Computed values

Formula; Symmetry; System; experiment; Theory; Remark; Result
HfTi4NbN6; P4/mmm; -; -; PET-OMAD-S (machine-learned potential); without LO-TO splitting; highest Γ-point phonon frequency 622 cm-1
tetragonal ordered ZnS0.5Se0.5; P-4m2; -; -; r²SCAN; -; average volume per atom 21 A^3/atom
orthorhombic V2MoO8; Cmm2; under uniaxial strain of +1% in the [001] direction; -; r²SCAN; -; "longest V–X distance (X = first-shell neighbor) 2.006 Å; mean ε_trans -0.112 %"
tetragonal Cu2AlBSe4; I-4; -; -; PET-MAD-S 1.6 (machine-learned potential); without LO-TO splitting; highest Γ-point phonon frequency 526 cm-1
In5AlN3P3; P3m1; -; -; HSE06; -; formation energy from the elements -0.1 eV/atom
monoclinic CaZrGeO5; C2/c; -1.6% (001) biaxial strain; -; r²SCAN; -; "longest Ge–X distance (X = first-shell neighbor) 1.750 Å; strain component in the direction normal to (001) 1.251 %"
hexagonal MgAuAs; P63mc; -; -; r2SCAN-L; -; electronic density of states near the Fermi level (within about 0.2 eV) 0.133 states/eV per atom
CoAl4; I4/mmm; -; CoAl4 (γ): formation enthalpy = -161 kJ/mol, or -0.334 eV/atom; HSE06; doubtful: it includes the strain energy of another functional's geometry; formation energy from the elements -0.2 eV/atom
rhombohedral Sc3Ga2Al2N7; R-3m; -; -; r²SCAN; -; computed direct band gap 1.448 eV
PtCdAgZn; P4mm; -; -; AM05; -; electronic density of states near the Fermi level (within about 0.2 eV) 0.310 states/eV per atom
tetragonal Ba2ZnAl7; P-4m2; -; -; SevenNet-0 (machine-learned potential); -; "G_Hill 11.72 GPa; modulus of elasticity (Hill average) 32.27 GPa; second-order elastic constant C11 64.39 GPa; second-order elastic constant C12 22.82 GPa; second-order elastic constant C13 38.30 GPa; second-order elastic constant C33 70.48 GPa"
tetragonal Cu2ScAlSe4; I-42m; -; -; HSE06; -; electron band mass 0.92 m0